Relaxed structures from a DFT study of an In vacancy near the interface of Al2O3 on In-terminated InP(001)

They can include metastable forms and reference structures, such as a clean host or a free molecule. Learned potentials proposed many of the starting structures, and made any amorphous part.

A periodic cell (Al58H2In55O98P48, charge -1), relaxed in r2SCAN:
261
Lattice="11.8136 0 0 0 11.8136 0 0.3338 0.4991 31.6408" pbc="T T T"
In 0.375 0.136 0.028
O 7.535 10.629 0.018
In 6.458 5.599 0.056
In 9.004 3.04 0.241
In 2.711 3.216 0.223
In 11.593 6.198 0.184
In 5.951 0.101 0.333
In 8.82 9.148 0.649
In 2.882 9.154 0.992
P 4.464 4.695 1.529
P 7.36 1.747 1.678
P 10.289 4.647 1.74
P 7.281 7.444 1.727
P 10.495 10.729 1.727
P 1.454 1.674 1.809
P 1.365 7.422 1.832
P 4.502 10.698 2.02
In 5.858 3.252 3.134
In 8.914 0.271 3.156
In 11.797 3.181 3.205
In 3.061 6.079 3.194
In 8.816 6.111 3.239
In 11.765 9.126 3.214
In 5.945 9.005 3.281
In 2.907 0.333 3.38
P 7.442 10.577 4.645
P 4.482 1.784 4.726
P 10.306 1.757 4.714
P 1.524 4.639 4.66
P 7.337 4.652 4.708
P 4.4 7.614 4.737
P 10.316 7.616 4.68
P 1.457 10.556 4.739
In 5.955 0.241 6.141
In 11.855 6.158 6.109
In 11.793 0.265 6.169
In 2.975 3.213 6.201
In 8.848 3.223 6.19
In 5.912 6.158 6.195
In 2.943 9.115 6.21
In 8.877 9.124 6.166
P 1.479 1.736 7.645
P 10.363 4.72 7.614
P 7.384 7.671 7.643
P 4.444 10.611 7.632
P 7.393 1.731 7.654
P 4.437 4.694 7.67
P 1.457 7.632 7.651
P 10.325 10.609 7.652
In 2.959 0.26 9.122
In 8.886 0.296 9.145
In 5.945 3.237 9.132
In 11.838 3.253 9.109
In 2.942 6.161 9.117
In 8.909 6.221 9.093
In 5.9 9.142 9.131
In 11.785 9.12 9.116
P 4.438 1.768 10.567
P 10.365 1.808 10.596
P 1.461 4.738 10.626
P 7.449 4.75 10.561
P 4.42 7.625 10.574
P 10.347 7.661 10.643
P 1.427 10.613 10.571
P 7.395 10.624 10.582
In 5.958 0.34 12.039
In 2.984 3.257 12.047
In 5.968 6.208 12.05
In 2.829 9.031 11.99
In 11.814 0.315 12.085
In 8.976 3.372 12.084
In 8.851 9.164 12.089
In 11.812 6.193 12.169
P 4.373 10.551 13.258
P 7.442 1.911 13.444
P 1.498 1.818 13.523
P 4.529 4.686 13.499
P 10.252 10.72 13.543
P 7.392 7.687 13.576
P 10.391 4.76 13.737
P 1.427 7.69 13.672
In 3.026 12.033 14.769
In 5.815 9.25 14.858
In 8.827 0.488 15.027
In 3.012 6.102 14.969
In 6.034 3.301 15.073
In 11.627 9.22 15.076
In 11.901 3.211 15.212
In 8.884 6.314 15.196
P 5.089 1.058 16.174
P 6.743 11.243 16.225
P 1.417 10.809 16.341
P 2.147 4.188 16.415
P 4.498 7.656 16.413
P 10.401 1.724 16.651
P 7.474 4.692 16.676
P 10.143 7.972 16.714
In 2.798 9.095 17.536
In 8.386 9.581 17.557
In 6.283 6.555 17.922
In 3.535 1.73 18.081
In 0.254 0.41 18.207
In 9.032 3.173 18.32
In 1.692 5.633 18.356
O 1.43 7.673 18.368
O 7.039 8.333 18.575
O 1.536 1.977 18.772
H 9.865 4.485 19.081
O 8.228 1.575 19.193
O 4.474 3.183 19.194
O 2.339 10.036 19.339
O 8.4 10.334 19.512
O 3.402 5.902 19.68
Al 1.033 8.595 19.842
O 3.879 0.653 19.855
O 0.807 4.588 19.938
O 6.048 5.837 19.933
Al 4.672 4.703 19.972
O 11.199 9.286 20
Al 6.866 9.38 20.035
O 5.244 9.954 20.113
O 11.472 11.751 20.117
Al 1.169 2.873 20.258
Al 3.705 10.739 20.318
Al 9.985 10.676 20.358
Al 4.384 2.143 20.831
O 11.898 7.133 20.833
Al 8.004 1.388 20.901
O 11.417 2.472 20.982
O 6.261 2.082 21.121
O 2.319 8.289 21.118
Al 3.147 6.795 21.182
O 2.618 2.911 21.285
O 9.549 0.461 21.431
Al 0.478 5.557 21.367
O 7.154 8.211 21.418
Al 6.216 6.687 21.528
O 4.801 3.982 21.59
Al 10.869 8.41 21.599
O 8.527 3.082 21.714
Al 11.341 0.796 21.816
O 9.498 9.67 21.77
O 3.024 10.654 22.027
Al 10.258 3.272 22.106
Al 6.724 3.611 22.109
O 2.156 5.634 22.135
O 7.323 11.87 22.118
O 4.574 6.887 22.176
O 10.933 4.92 22.329
O 4.293 1.117 22.392
O 6.953 5.403 22.523
O 1.199 0.921 22.555
Al 3.067 4.063 22.622
Al 2.107 9.237 22.629
O 9.783 7.405 22.667
O 0.297 9.127 22.71
Al 5.987 0.998 22.773
Al 8.38 8.591 22.751
Al 8.936 11.449 23.031
Al 2.815 12.148 22.996
O 10.948 2.329 23.442
O 10.822 11.516 23.358
O 6.488 2.637 23.562
Al 10.267 6.011 23.607
O 1.577 3.739 23.78
O 2.841 8.094 23.814
O 4.141 4.761 23.871
Al 0.991 2.053 23.962
Al 3.772 6.561 23.973
O 8.463 9.96 23.981
O 7.531 7.665 24.089
Al 11.765 10.254 24.057
O 8.764 1.09 24.169
Al 7.348 5.935 24.192
O 1.755 10.34 24.32
O 8.983 5.135 24.422
O 2.738 1.293 24.523
O 6.116 0.393 24.555
O 11.708 6.362 24.588
Al 7.269 1.714 24.807
Al 1.146 5.085 24.899
O 5.188 6.784 24.996
Al 10.256 1.57 25.057
Al 2.377 8.979 25.283
O 12.031 1.422 25.423
Al 5.024 4.735 25.413
O 6.797 4.784 25.414
O 2.595 5.911 25.424
Al 8.123 8.908 25.383
O 10.962 9.524 25.449
O 6.304 9.543 25.685
O 9.41 7.536 25.805
Al 8.496 4.071 25.896
Al 11.355 7.751 25.898
Al 3.625 1.506 26.036
O 10.157 3.258 25.966
Al 5.981 11.242 26.012
O 4.544 3.09 26.127
Al 5.365 8.13 26.14
O 7.738 2.464 26.288
O 1.236 8.291 26.41
O 3.707 8.79 26.404
O 0.992 4.285 26.488
O 9.691 12.219 26.491
O 4.492 11.895 26.698
Al 10.256 10.474 26.92
Al 0.698 0.979 27.022
O 8.592 9.65 26.994
O 4.509 5.401 27.112
Al 11.353 3.56 27.244
Al 2.612 5.104 27.152
O 11.131 6.491 27.197
O 12.048 11.164 27.248
O 2.33 1.52 27.292
Al 9.373 6.56 27.263
O 6.587 7.494 27.356
O 6.841 12.04 27.375
O 8.685 4.966 27.451
Al 8.368 1.178 27.567
Al 2.598 8.125 27.793
Al 4.799 3.707 27.889
O 11.464 1.975 28.068
O 1.979 6.441 28.146
O 3.051 3.843 28.4
Al 5.583 6.335 28.353
Al 7.81 8.721 28.363
O 10.871 9.346 28.416
Al 5.3 0.466 28.467
O 4.828 2.143 28.597
O 6.22 4.597 28.643
Al 0.323 6.092 28.551
O 4.222 7.676 28.568
O 8.942 7.346 28.732
O 8.736 2.583 28.763
O 11.631 4.414 28.826
Al 0.38 10.396 28.803
Al 3.01 1.984 28.921
Al 7.946 4.159 28.919
O 1.987 9.555 28.872
O 6.423 9.695 29.01
O 9.031 11.981 29.02
O 3.629 11.989 29.279
Al 10.401 1.265 29.382
Al 10.162 8.299 29.721
Al 5.248 8.579 29.692
O 11.591 7.075 29.817
O 8.696 9.432 29.896
Al 7.75 10.98 29.87
O 11.638 11.744 29.872
O 6.333 12.15 29.934
O 6.09 7.038 30.017
Al 3.009 10.55 29.959
O 1.704 2.169 30.145
Al 0.493 3.462 30.177
O 8.133 4.743 30.628
O 4.182 9.457 30.727
O 10.847 2.462 30.751
H 4.276 2.878 30.928
O 1.237 4.706 31.201
O 2.055 10.882 31.39
O 10.48 8.31 31.499

A periodic cell (Al58H2In55O98P48, charge -3), relaxed in r2SCAN:
261
Lattice="11.8136 0 0 0 11.8136 0 0.3338 0.4991 31.6408" pbc="T T T"
In 0.349 0.102 0.034
O 7.488 10.591 0.027
In 6.465 5.54 0.067
In 9.013 2.99 0.238
In 2.705 3.132 0.201
In 11.599 6.145 0.191
In 5.913 0.09 0.304
In 8.791 9.102 0.622
In 2.874 9.137 1.004
P 4.442 4.649 1.503
P 7.346 1.71 1.663
P 10.279 4.605 1.738
P 7.267 7.4 1.723
P 10.467 10.68 1.709
P 1.426 1.635 1.808
P 1.361 7.393 1.822
P 4.496 10.68 2.023
In 8.891 0.226 3.142
In 5.837 3.214 3.117
In 11.776 3.141 3.208
In 3.048 6.037 3.18
In 8.8 6.069 3.236
In 11.742 9.085 3.202
In 5.932 8.968 3.27
In 2.879 0.295 3.377
P 1.504 4.604 4.644
P 7.428 10.533 4.631
P 10.28 1.712 4.698
P 4.449 1.759 4.705
P 7.313 4.612 4.692
P 4.383 7.576 4.716
P 10.301 7.571 4.664
P 1.431 10.516 4.726
In 5.919 0.202 6.106
In 11.83 6.11 6.107
In 11.767 0.226 6.166
In 2.946 3.183 6.2
In 8.817 3.174 6.182
In 5.888 6.118 6.188
In 2.923 9.075 6.199
In 8.862 9.073 6.159
P 1.449 1.702 7.63
P 7.338 1.687 7.616
P 10.331 4.669 7.594
P 1.441 7.587 7.622
P 7.362 7.627 7.625
P 4.423 10.583 7.601
P 10.304 10.562 7.633
P 4.405 4.664 7.657
In 2.944 0.237 9.114
In 8.808 0.225 9.103
In 5.899 3.188 9.124
In 11.797 3.205 9.117
In 2.92 6.136 9.127
In 8.867 6.154 9.093
In 5.886 9.121 9.111
In 11.784 9.078 9.101
P 10.258 1.745 10.522
P 7.378 4.702 10.547
P 4.404 7.631 10.541
P 1.436 10.569 10.537
P 4.411 1.731 10.571
P 1.437 4.696 10.597
P 10.317 7.625 10.582
P 7.357 10.579 10.595
In 11.712 0.234 11.979
In 5.906 6.194 12.048
In 2.888 9.065 12.024
In 5.912 0.301 12.082
In 2.953 3.228 12.078
In 8.863 3.262 12.067
In 11.787 6.18 12.122
In 8.825 9.081 12.087
P 1.348 1.741 13.35
P 4.429 10.518 13.393
P 7.404 1.801 13.52
P 4.468 4.723 13.492
P 10.288 10.584 13.506
P 10.322 4.706 13.584
P 7.392 7.6 13.573
P 1.449 7.66 13.59
In 2.876 12.012 14.701
In 8.823 0.264 15.025
In 11.913 3.263 15.034
In 2.915 6.075 15.039
In 5.983 9.239 14.989
In 5.965 3.267 15.079
In 11.684 9.098 15.068
In 8.867 6.15 15.155
P 3.846 2.183 15.791
P 1.384 10.751 16.33
P 10.37 1.778 16.42
P 4.488 7.651 16.399
P 7.103 10.949 16.449
P 1.691 4.498 16.558
P 7.396 4.668 16.686
P 10.319 7.631 16.697
In 2.798 9.065 17.562
In 8.603 9.316 17.569
In 0.215 0.611 17.953
In 0.367 6.022 18.019
In 6.186 6.546 17.973
In 3.54 1.747 18.114
In 9.083 3.191 18.15
O 1.339 7.817 18.447
O 7.133 8.229 18.639
H 10.114 4.552 18.671
O 1.517 2.059 18.758
O 4.542 3.208 19.208
O 8.526 1.648 19.292
O 2.462 10.046 19.383
O 8.526 10.248 19.524
O 3.566 6.033 19.692
O 0.779 4.835 19.846
O 11.411 11.911 19.845
O 3.945 0.684 19.861
Al 1.112 8.727 19.931
Al 4.689 4.756 19.97
O 6.173 5.78 19.983
Al 6.965 9.367 20.02
Al 1.219 3.144 20.103
O 11.314 9.461 20.173
O 5.358 9.992 20.168
Al 3.809 10.761 20.34
Al 10.03 10.746 20.377
Al 4.47 2.214 20.794
O 11.487 2.68 20.913
O 11.873 7.255 20.9
Al 8.148 1.483 20.964
O 6.366 2.13 21.099
Al 3.211 6.858 21.146
O 2.605 3.005 21.226
O 2.335 8.345 21.225
Al 11.513 0.98 21.409
Al 0.526 5.678 21.358
O 7.218 8.229 21.449
Al 6.261 6.707 21.538
O 9.784 0.481 21.564
O 4.832 3.99 21.596
Al 10.917 8.537 21.717
O 8.607 3.144 21.767
O 9.539 9.793 21.886
Al 6.755 3.66 22.107
O 2.199 5.703 22.13
O 3.078 10.707 22.069
O 7.469 11.952 22.104
Al 10.332 3.357 22.153
O 4.622 6.949 22.208
O 4.363 1.191 22.344
O 10.989 5.011 22.344
O 1.16 0.905 22.484
O 6.99 5.429 22.55
Al 3.089 4.115 22.586
Al 6.071 1.038 22.727
Al 2.146 9.309 22.728
O 9.827 7.497 22.755
Al 8.392 8.641 22.799
O 0.323 9.27 22.818
Al 2.855 0.451 22.894
Al 9.027 11.462 23.122
O 11.001 2.393 23.455
O 6.498 2.675 23.553
Al 10.304 6.06 23.638
O 1.61 3.762 23.756
Al 0.966 2.084 23.923
O 4.16 4.794 23.856
Al 3.815 6.593 23.942
O 2.882 8.131 23.881
O 10.728 11.591 23.927
O 8.425 9.983 24.048
O 7.542 7.669 24.118
O 8.729 1.161 24.184
Al 7.404 5.934 24.21
Al 11.802 10.296 24.245
O 2.742 1.329 24.446
O 9.031 5.139 24.432
O 6.128 0.409 24.513
O 1.788 10.343 24.464
O 11.745 6.375 24.631
Al 7.247 1.762 24.823
Al 1.183 5.082 24.899
Al 10.327 1.365 24.959
O 5.194 6.78 25.029
Al 5.039 4.772 25.403
O 6.823 4.785 25.418
O 2.624 5.902 25.448
Al 8.129 8.886 25.42
Al 2.409 8.963 25.37
O 0.28 1.501 25.455
O 10.979 9.439 25.553
O 6.3 9.533 25.707
O 9.396 7.496 25.844
Al 8.539 4.039 25.904
Al 3.625 1.515 25.977
O 10.155 3.22 25.99
Al 11.387 7.709 25.953
Al 5.991 11.243 25.961
O 4.546 3.101 26.102
Al 5.378 8.118 26.167
O 7.7 2.467 26.337
O 1.016 4.275 26.489
O 1.269 8.247 26.485
O 3.734 8.764 26.498
O 9.7 12.176 26.524
O 4.503 11.909 26.642
Al 0.723 0.96 27.022
O 8.588 9.612 27.041
Al 10.248 10.436 26.957
O 4.531 5.39 27.131
Al 11.38 3.502 27.209
Al 2.63 5.083 27.153
O 11.133 6.46 27.234
O 2.359 1.503 27.266
Al 9.377 6.523 27.293
O 12.074 11.141 27.253
O 6.578 7.481 27.397
O 6.846 12.005 27.354
O 8.678 4.938 27.471
Al 8.376 1.151 27.552
Al 4.82 3.686 27.869
Al 2.611 8.077 27.856
O 11.5 1.94 28.092
O 1.994 6.39 28.187
O 3.075 3.815 28.4
Al 5.586 6.306 28.387
Al 7.811 8.678 28.398
Al 5.312 12.258 28.426
O 10.882 9.329 28.456
O 4.849 2.121 28.578
Al 0.335 6.036 28.569
O 6.226 4.566 28.669
O 4.215 7.618 28.659
O 8.766 2.54 28.786
O 11.637 4.363 28.815
O 8.952 7.313 28.765
Al 0.397 10.376 28.811
Al 3.033 1.958 28.892
Al 7.955 4.114 28.92
O 1.995 9.525 28.915
O 9.023 11.943 29.031
O 6.437 9.662 29.05
O 3.645 11.955 29.241
Al 10.388 1.243 29.37
Al 10.18 8.263 29.742
Al 5.262 8.547 29.734
O 11.604 7.032 29.83
O 8.709 9.402 29.936
Al 7.74 10.95 29.875
O 11.639 11.718 29.876
O 6.332 12.133 29.91
O 6.13 7.017 30.042
Al 3.029 10.538 29.97
O 1.746 2.142 30.14
Al 0.504 3.409 30.153
O 8.142 4.696 30.633
O 10.863 2.416 30.759
O 4.2 9.452 30.753
H 4.325 2.736 31.016
O 1.241 4.652 31.19
O 2.079 10.888 31.398
O 10.483 8.258 31.522

A periodic cell (Al58H2In55O98P48, charge -4, net moment 1 μB), relaxed in r2SCAN:
261
Lattice="11.8136 0 0 0 11.8136 0 0.3338 0.4991 31.6408" pbc="T T T"
In 0.43 0.166 0.012
O 7.918 10.875 0.062
In 9.024 3.16 0.2
In 11.453 6.334 0.214
In 6.106 0.077 0.41
In 2.733 3.486 0.376
In 2.927 9.136 1.031
In 8.885 9.252 0.989
P 4.351 5.049 1.623
P 7.364 1.888 1.688
P 1.442 1.784 1.803
P 10.247 4.747 1.793
P 7.136 7.685 1.823
P 1.273 7.526 1.89
P 10.584 10.882 1.862
P 4.51 10.763 2.031
In 5.779 3.483 3.035
In 8.896 0.418 3.207
In 11.798 3.297 3.234
In 8.704 6.274 3.215
In 2.901 6.142 3.329
In 11.798 9.244 3.336
In 2.921 0.463 3.365
In 5.979 9.193 3.453
P 4.478 1.95 4.714
P 7.295 4.767 4.715
P 10.272 7.723 4.726
P 10.303 1.885 4.765
P 1.411 4.733 4.821
P 4.342 7.742 4.792
P 1.503 10.696 4.806
P 7.447 10.786 4.791
In 5.925 0.445 6.196
In 11.79 0.38 6.212
In 8.812 3.355 6.205
In 5.874 6.276 6.208
In 11.77 6.284 6.211
In 8.872 9.243 6.229
In 2.966 3.323 6.251
In 2.956 9.236 6.291
P 1.479 1.833 7.704
P 7.384 1.878 7.721
P 4.431 4.811 7.732
P 10.313 4.808 7.692
P 1.447 7.745 7.708
P 7.367 7.767 7.687
P 10.339 10.714 7.722
P 4.458 10.757 7.679
In 2.974 0.376 9.179
In 8.862 0.397 9.186
In 5.92 3.343 9.203
In 11.807 3.329 9.158
In 2.95 6.3 9.185
In 8.871 6.307 9.153
In 11.816 9.232 9.188
In 5.906 9.268 9.161
P 1.487 4.795 10.633
P 7.441 4.816 10.627
P 4.427 7.8 10.64
P 1.498 10.702 10.634
P 7.361 10.748 10.649
P 4.444 1.852 10.653
P 10.355 1.859 10.659
P 10.352 7.748 10.66
In 11.863 0.375 12.119
In 2.973 3.335 12.128
In 5.947 6.297 12.05
In 11.848 6.258 12.136
In 8.86 9.268 12.082
In 5.917 0.414 12.187
In 8.896 3.358 12.153
In 2.955 9.262 12.162
P 4.565 4.773 13.498
P 7.415 7.758 13.527
P 10.347 10.719 13.54
P 1.519 1.833 13.589
P 7.401 1.933 13.623
P 1.488 7.745 13.621
P 4.367 10.786 13.633
P 10.42 4.778 13.657
In 3.038 6.177 14.939
In 8.88 0.397 15.033
In 8.998 6.409 15.033
In 5.999 9.343 14.951
In 11.623 9.095 15.057
In 5.853 3.274 15.237
In 11.906 3.262 15.16
In 2.974 0.479 15.275
P 2.11 4.298 16.389
P 4.547 7.704 16.394
P 1.264 10.715 16.359
P 7.237 10.942 16.424
P 7.529 4.846 16.455
P 10.456 1.719 16.678
P 10.462 7.592 16.708
In 4.084 2.246 17.187
In 2.825 9.135 17.48
In 8.72 9.232 17.453
In 9.23 3.584 17.793
In 6.265 6.498 17.858
In 0.433 0.354 18.271
In 1.615 5.657 18.34
O 1.518 7.701 18.38
O 7.266 8.109 18.53
P 5.738 0.443 18.648
O 1.617 1.888 18.816
O 4.409 3.117 19.146
O 7.134 0.838 19.276
H 9.579 4.19 19.363
O 2.482 10.038 19.36
O 8.54 10.138 19.424
O 3.349 5.853 19.667
Al 1.125 8.596 19.835
O 4.519 0.431 19.868
O 0.763 4.53 19.905
Al 4.617 4.657 19.913
O 6.012 5.759 19.882
Al 7.04 9.18 19.92
O 11.284 9.216 19.984
O 5.379 9.674 20.097
Al 1.157 2.809 20.189
O 11.473 11.673 20.155
Al 10.03 10.561 20.315
Al 3.893 10.524 20.361
Al 4.328 2.145 20.777
O 11.954 7.058 20.827
O 11.399 2.399 20.943
Al 7.802 1.224 20.956
O 2.369 8.253 21.119
O 6.184 2.102 21.185
Al 3.131 6.718 21.181
O 9.421 0.394 21.307
O 2.581 2.83 21.262
Al 0.464 5.468 21.356
O 7.238 8.066 21.361
O 4.717 3.963 21.548
Al 6.202 6.612 21.475
O 8.477 2.953 21.612
Al 10.925 8.332 21.574
O 9.54 9.572 21.726
Al 11.315 0.736 21.78
Al 10.22 3.184 22.037
O 3.135 10.571 22.038
Al 6.696 3.573 22.123
O 2.139 5.557 22.132
O 4.57 6.809 22.156
O 7.2 11.82 22.182
O 10.894 4.833 22.293
O 4.205 1.108 22.359
O 6.913 5.338 22.503
O 1.19 0.817 22.552
Al 3.052 3.988 22.595
O 9.837 7.335 22.641
Al 2.144 9.176 22.636
Al 8.422 8.497 22.7
O 0.334 9.075 22.686
Al 5.875 0.983 22.837
Al 8.891 11.394 22.99
Al 2.798 12.05 23.017
O 10.779 11.435 23.248
O 10.923 2.233 23.377
O 6.456 2.597 23.584
Al 10.248 5.931 23.589
O 1.568 3.657 23.759
O 2.851 8.019 23.81
Al 0.99 1.972 23.933
O 4.129 4.652 23.877
O 8.457 9.897 23.906
Al 3.781 6.47 23.988
O 7.554 7.608 24.028
Al 11.756 10.215 24.011
O 8.74 1.035 24.114
Al 7.236 5.909 24.193
O 8.922 5.082 24.345
O 1.774 10.284 24.281
O 2.748 1.182 24.543
O 11.696 6.264 24.573
O 6.051 12.171 24.591
Al 7.253 1.642 24.806
Al 1.156 5.012 24.889
O 5.246 6.732 24.915
Al 10.246 1.518 25.015
Al 2.371 8.91 25.274
Al 8.107 8.854 25.316
O 12.025 1.304 25.363
Al 5.023 4.528 25.407
O 6.778 4.682 25.375
O 2.597 5.855 25.41
O 10.966 9.485 25.407
O 6.287 9.468 25.587
O 9.42 7.496 25.737
Al 8.519 4.024 25.803
O 10.198 3.215 25.882
Al 11.338 7.689 25.865
Al 5.994 11.143 26.043
Al 3.652 1.348 26.063
O 4.605 2.905 26.126
Al 5.355 8.064 26.103
O 7.788 2.415 26.236
O 1.213 8.228 26.379
O 3.69 8.689 26.391
O 9.694 12.149 26.398
O 1.015 4.194 26.456
O 4.495 11.736 26.733
O 8.539 9.623 26.906
Al 10.227 10.421 26.9
Al 0.709 0.904 26.982
O 4.521 5.252 27.058
Al 11.356 3.525 27.219
Al 2.607 5.015 27.179
O 11.096 6.482 27.204
Al 9.33 6.568 27.233
O 6.573 7.365 27.234
O 12.036 11.096 27.23
O 2.348 1.395 27.296
O 8.727 4.933 27.32
O 6.878 12.001 27.353
Al 8.422 1.106 27.496
Al 2.564 8.02 27.784
Al 4.845 3.559 27.898
O 11.491 1.93 27.989
O 1.894 6.353 28.132
Al 5.619 6.225 28.308
Al 7.605 8.75 28.271
O 3.09 3.723 28.366
O 10.765 9.38 28.44
O 4.14 7.463 28.537
Al 5.337 12.068 28.528
O 4.865 1.985 28.625
O 8.848 2.485 28.62
O 6.296 4.47 28.566
Al 12.05 6.078 28.606
O 8.835 7.399 28.644
O 6.026 9.595 28.615
Al 8.067 4.065 28.767
O 11.657 4.364 28.798
Al 0.34 10.362 28.811
Al 3.032 1.874 28.94
O 1.936 9.47 28.867
O 9.171 11.943 28.936
O 3.644 11.874 29.319
Al 10.463 1.305 29.352
Al 5.146 8.451 29.61
Al 9.96 8.352 29.704
O 11.431 7.085 29.833
O 8.396 9.44 29.777
O 6.141 7.005 29.897
O 11.677 11.741 29.863
Al 2.975 10.442 29.978
Al 8.011 11.12 29.977
O 6.424 11.963 29.99
O 1.708 2.123 30.119
Al 0.542 3.465 30.195
O 8.602 4.716 30.269
O 10.891 2.46 30.737
O 4.119 9.308 30.723
H 4.191 3.145 30.95
O 1.212 4.762 31.182
O 2.054 10.841 31.412
O 10.329 8.473 31.454
In 7.096 6.012 31.583
